According to r2SCAN meta-GGA, Re2B in I4/mcm has a shear modulus of 138 GPa and a modulus of elasticity of 371 GPa.